## Hf2Si2O5N2 with an amorphous structure, reaction Si-N + HBr → Si-Br + H-N of one molecule with one Si-N bond, N bound to 3 Si is displaced from Si with 2 O and 2 N ligands, at a single representative 1.72 Å bond forming Si–N–Si angles of 109° and 128°
r2SCAN+rVV10 results
remark: a learned potential made the glass
calculated gap of the cell at Γ (before the molecule comes): 3.23 eV

## amorphous MgSiO3, reaction Si-O + HCl → Si-Cl + H-O of one molecule with one Si-O bond, at one 1.6 Å bond picked as typical, with the attacked Si bonded to 4 O, and the leaving O to 1 Si and 2 Mg at angles of 103° and 137° to the bond
r2SCAN+rVV10 results
remark: a learned potential made the glass
calculated gap of the cell at Γ (before the molecule comes): 4.16 eV

## borophosphosilicate glass with three B and two P to 14 Si (modelled as Si28B6P4O75), reaction Si-O + HCl → Si-Cl + H-O of one molecule with one Si-O bond, at one 1.6 Å bond picked for a low product, with the attacked Si bonded to 4 O, and the leaving O to 1 B and 1 Si at an angle of 140° to the bond
PBE0-D3(BJ) on r2SCAN+rVV10 geometries results
remark: the glass is a bond-switching model
calculated gap of the cell at Γ (before the molecule comes): 7.63 eV
calculated gap of the cell at Γ (with the molecule beside it, before it reacts): 7.72 eV
calculated gap of the cell at Γ (at the transition state): 7.25 eV
calculated gap of the cell at Γ (in the product): 7.71 eV

## amorphous InGaZnO4, reaction Zn-O + HCl → Zn-Cl + H-O of one molecule with one Zn-O bond, at one 1.95 Å bond picked as typical, with the attacked Zn bonded to 4 O, and the leaving O to 2 Zn and 2 In at angles of 93°, 93° and 127° to the bond
PBE0-D3(BJ) on r2SCAN+rVV10 geometries results
remark: a learned potential made the glass
calculated gap of the cell at Γ (before the molecule comes): 3.34 eV

## GeSe2 with an amorphous structure, reaction Ge-Se + H2O → Ge-OH + H-Se of one molecule with one Ge-Se bond, at one 2.4 Å bond picked for a low product, with the attacked Ge bonded to 4 Se, and the leaving Se to 1 Se and 1 Ge at an angle of 108° to the bond
PBE0-D3(BJ) on r2SCAN+rVV10 geometries results
remark: a learned potential made the glass
calculated gap of the cell at Γ (before the molecule comes): 2.25 eV
calculated gap of the cell at Γ (with the molecule beside it, before it reacts): 2.29 eV
calculated gap of the cell at Γ (in the product): 2.26 eV

## Si30C10O55H30 model of organosilicate glass (SiCOH) with a methyl-to-silicon ratio of 1:3, reaction Si-CH3 + H2S → Si-SH + CH4 of one molecule with one Si-CH3 bond, scission of a representative 1.84 Å bond, with 3 O and 1 C around the attacked silicon and 3 H and 1 Si around the leaving carbon, whose other bonds lie 110°, 111° and 111° from it
PBE0-D3(BJ) on r2SCAN+rVV10 geometries results
remark: the glass is a bond-switching model
calculated gap of the cell at Γ (before the molecule comes): 7.95 eV
calculated gap of the cell at Γ (with the molecule beside it, before it reacts): 6.59 eV
calculated gap of the cell at Γ (in the product): 6.89 eV

## Ta2O5 with an amorphous structure, reaction Ta-O + H2S → Ta-SH + H-O of one molecule with one Ta-O bond, at a typical Ta–O–Ta linkage of 135°, breaking bond 1.87 Å, target Ta bonded to 6 O, leaving O to 2 Ta
PBE0-D3(BJ) on r2SCAN+rVV10 geometries results
remark: a learned potential made the glass; the molecule splits at another bond first; the attacked bond doesn't fully break
calculated gap of the cell at Γ (in the product): 4.79 eV

## Al3O3N with an amorphous structure, reaction Al-O + HBr → Al-Br + H-O of one molecule with one Al-O bond, one bond picked for low TS energy, r = 1.95 Å, attacked Al coordination: 4 O + 1 N, leaving O coordination: 3 Al (109°, 138° to the bond)
PBE0-D3(BJ) on r2SCAN+rVV10 geometries results
remark: a learned potential made the glass
calculated gap of the cell at Γ (before the molecule comes): 5.35 eV

## HfAl2O5 with an amorphous structure, reaction Hf-O + H2 → Hf-H + H-O of one molecule with one Hf-O bond, one reaction site selected for a low transition state, bond length 2.09 Å, 6 O on the attacked Hf, 2 Al and 1 Hf on the leaving O, angles to that bond at O of 99° and 111°
r2SCAN+rVV10 results
remark: a learned potential made the glass; the attacked bond doesn't fully break
calculated gap of the cell at Γ (at the transition state): 4.46 eV
calculated gap of the cell at Γ (in the product): 4.77 eV

## silicon-rich hydrogenated amorphous silicon nitride (SiN:H) with 13% H (modelled as Si52N56H16), reaction Si-H + NH3 → Si-NH2 + H2 of one molecule with one Si-H bond, at one 1.48 Å bond picked for a low transition state, with the attacked Si bonded to 1 H and 3 N, and the leaving H to 1 Si
PBE0-D3(BJ) on r2SCAN+rVV10 geometries results
remark: the glass is a bond-switching model; a higher saddle may lie on the way
calculated gap of the cell at Γ (at the transition state): 4.10 eV

## amorphous SiOCN network in which 11% of the atoms are hydrogen (simulation cell Si40O40N18C10H14), reaction Si-N + H2S → Si-SH + H-N of one molecule with one Si-N bond, N bound to 3 Si is displaced from Si with 2 O and 2 N ligands, at a single representative 1.81 Å bond forming Si–N–Si angles of 106° and 127°
PBE0-D3(BJ) on r2SCAN+rVV10 geometries results
remark: the glass is a bond-switching model
calculated gap of the cell at Γ (before the molecule comes): 6.67 eV
calculated gap of the cell at Γ (with the molecule beside it, before it reacts): 6.41 eV
calculated gap of the cell at Γ (at the transition state): 5.37 eV
calculated gap of the cell at Γ (in the product): 6.44 eV

## Ga2O3 with an amorphous structure, reaction Ga-O + H2S → Ga-SH + H-O of one molecule with one Ga-O bond, one bond chosen for a low-lying TS, d(Ga–O) = 1.91 Å, ∠Ga–O–Ga = 120° and 121° from this bond, 5 O on the attacked Ga, 3 Ga on the leaving O
PBE0-D3(BJ) on r2SCAN+rVV10 geometries results
remark: a learned potential made the glass; the attacked bond doesn't fully break
calculated gap of the cell at Γ (at the transition state): 3.33 eV
calculated gap of the cell at Γ (in the product): 3.68 eV

## La2Si2O7 with an amorphous structure, reaction Si-O + HCl → Si-Cl + H-O of one molecule with one Si-O bond, at a typical Si–O–Si linkage of 118°, breaking bond 1.66 Å, target Si bonded to 4 O, leaving O to 2 Si
PBE0-D3(BJ) on r2SCAN+rVV10 geometries results
remark: a learned potential made the glass
calculated gap of the cell at Γ (before the molecule comes): 6.96 eV

## amorphous As2Se3, reaction Se-Se + HCl → Se-Cl + H-Se of one molecule with one Se-Se bond, at one 2.36 Å bond picked for a low transition state, with the attacked Se bonded to 1 Se and 1 As, and the leaving Se to 1 Se and 1 As at an angle of 99° to the bond
PBE0-D3(BJ) on r2SCAN+rVV10 geometries results
remark: a learned potential made the glass; the highest of 2 saddles; a higher saddle may lie on the way
calculated gap of the cell at Γ (at the transition state): 2.44 eV

## ZnSnO3 with an amorphous structure, reaction Sn-O + H2O → Sn-OH + H-O of one molecule with one Sn-O bond, at one 2.29 Å Sn–O bond chosen for a low-energy product, with the attacked Sn bonded to 6 O and the leaving O bonded to 2 Zn and 2 Sn at 97°, 102° and 133° to the bond
PBE0-D3(BJ) on r2SCAN+rVV10 geometries results
remark: a learned potential made the glass
calculated gap of the cell at Γ (before the molecule comes): 3.16 eV
calculated gap of the cell at Γ (with the molecule beside it, before it reacts): 3.11 eV

## SrTiO3 with an amorphous structure, reaction Sr-O + HCl → Sr-Cl + H-O of one molecule with one Sr-O bond, at a representative 2.5 Å Sr–O bond, with the attacked Sr coordinated by 8 O, and the leaving O by 1 Ti and 3 Sr at 94°, 106° and 114° to that bond
PBE0-D3(BJ) on r2SCAN+rVV10 geometries results
remark: a learned potential made the glass; the molecule falls apart with no barrier; the attacked bond doesn't fully break
calculated gap of the cell at Γ (in the product): 5.48 eV

## TeO2 with an amorphous structure, reaction Te-O + H2O → Te-OH + H-O of one molecule with one Te-O bond, for one 2.13 Å Te–O bond chosen for its low-energy transition state, attacked Te coordinated by 4 O, leaving O by 2 Te, Te–O–Te angle 112°
PBE0-D3(BJ) on r2SCAN+rVV10 geometries results
remark: a learned potential made the glass; a higher saddle may lie on the way
calculated gap of the cell at Γ (at the transition state): 4.69 eV

## hydrogenated a-Si containing 10 atomic percent hydrogen (represented by H12Si108), reaction Si-Si + CH3OH → Si-OCH3 + H-Si of one molecule with one Si-Si bond, reaction at one typical bond 2.38 Å long, with 4 Si around the attacked silicon and 4 Si around the outgoing one, whose remaining bonds lie 96°, 110° and 131° from the reacting bond
PBE0-D3(BJ) on r2SCAN+rVV10 geometries results
remark: a learned potential made the glass
calculated gap of the cell at Γ (before the molecule comes): 2.23 eV
calculated gap of the cell at Γ (with the molecule beside it, before it reacts): 2.24 eV

## ZrO2 with an amorphous structure, reaction Zr-O + HBr → Zr-Br + H-O of one molecule with one Zr-O bond, representative scissile bond of 2.18 Å, attacked Zr center 7-fold coordinated by O, departing O 3-fold by Zr, angled 102° and 103° from that bond
PBE0-D3(BJ) on r2SCAN+rVV10 geometries results
remark: a learned potential made the glass
calculated gap of the cell at Γ (before the molecule comes): 5.95 eV
calculated gap of the cell at Γ (with the molecule beside it, before it reacts): 5.77 eV

## hybrid organosilica glass (SiCOH) with CH2 substituted for one in four bridging oxygens (simulation cell Si32C16O48H32), reaction Si-C + HBr → Si-Br + H-C of one molecule with one Si-C bond, attack on Si bonded to 2 O and 2 C, cleaving one 1.87 Å bond to C that carries 2 H and 2 Si, at 109°, 110° and 111° to that bond, site chosen for low TS energy
PBE0-D3(BJ) on r2SCAN+rVV10 geometries results
remark: the glass is a bond-switching model; the highest of 2 saddles
calculated gap of the cell at Γ (at the transition state): 4.55 eV

## AlN with an amorphous structure, reaction Al-N + H2S → Al-SH + H-N of one molecule with one Al-N bond, for one 1.84 Å bond chosen for a low-energy transition state, attacked Al bonded to 4 N, leaving N bonded to 4 Al at 87°, 119° and 125° to that bond
PBE0-D3(BJ) on r2SCAN+rVV10 geometries results
remark: a learned potential made the glass; the attacked bond doesn't fully break
calculated gap of the cell at Γ (at the transition state): 4.30 eV
calculated gap of the cell at Γ (in the product): 4.36 eV

## HfSiO4 with an amorphous structure, reaction Si-O + H2S → Si-SH + H-O of one molecule with one Si-O bond, at a representative 1.65 Å Si–O bond, with the attacked Si coordinated by 4 O, and the leaving O by 1 Si and 2 Hf at 95° and 127° to that bond
PBE0-D3(BJ) on r2SCAN+rVV10 geometries results
remark: a learned potential made the glass
calculated gap of the cell at Γ (before the molecule comes): 6.71 eV

## Nb2O5 with an amorphous structure, reaction Nb-O + NH3 → Nb-NH2 + H-O of one molecule with one Nb-O bond, single site chosen for a low-energy product: bond length 1.86 Å, Nb under attack with 5 O neighbors, departing O with 2 Nb neighbors and a bond angle of 110°
PBE0-D3(BJ) on r2SCAN+rVV10 geometries results
remark: a learned potential made the glass; the attacked bond doesn't fully break
calculated gap of the cell at Γ (at the transition state): 4.82 eV
calculated gap of the cell at Γ (in the product): 4.80 eV

## SiOₓ glass (x = 1.5, simulated as Si44O66), reaction Si-Si + H2 → Si-H + H-Si of one molecule with one Si-Si bond, one site selected for a low-lying transition state, d(Si–Si) = 2.36 Å, attacked Si with 2 O and 2 Si neighbors, leaving Si with 2 O and 2 Si, ∠ at the latter = 97°, 115° and 117° from this bond
r2SCAN+rVV10 results
remark: the glass is a bond-switching model
calculated gap of the cell at Γ (before the molecule comes): 3.02 eV
calculated gap of the cell at Γ (with the molecule beside it, before it reacts): 3.12 eV
calculated gap of the cell at Γ (in the product): 3.34 eV

## La2O3 with an amorphous structure, reaction La-O + H2O → La-OH + H-O of one molecule with one La-O bond, one typical site with d(La–O) = 2.34 Å, CN(attacked La) = 7 O, CN(leaving O) = 4 La, ∠La–O–La = 96°, 102° and 102° to this bond
PBE0-D3(BJ) on r2SCAN+rVV10 geometries results
remark: a learned potential made the glass
calculated gap of the cell at Γ (before the molecule comes): 5.65 eV
calculated gap of the cell at Γ (with the molecule beside it, before it reacts): 5.70 eV

## In2O3 with an amorphous structure, reaction In-O + HBr → In-Br + H-O of one molecule with one In-O bond, one typical site with d(In–O) = 2.23 Å, CN(attacked In) = 6 O, CN(leaving O) = 4 In, ∠In–O–In = 101°, 103° and 114° to this bond
PBE0-D3(BJ) on r2SCAN+rVV10 geometries results
remark: a learned potential made the glass
calculated gap of the cell at Γ (before the molecule comes): 2.91 eV